Task: estimate the r²SCAN result for Ni9Ga2Te in P4/mmm, no. 123.
Answer: reflectance at 450 nm 57 %, reflectance at 550 nm 66 %, reflectance at 633 nm 68 % and reflectance at 650 nm 68 %

Task: estimate the r2SCAN+rVV10 result for C12H11Cl2N5O2 in P-1, no. 2.
Answer: mean Bader basin volume V_Bader of C 8.8 Å^3, mean Bader basin volume V_Bader of H 5.8 Å^3, mean Bader basin volume V_Bader of O 15.4 Å^3, mean Bader basin volume V_Bader of N 13.8 Å^3 and mean Bader basin volume V_Bader of Cl 28.9 Å^3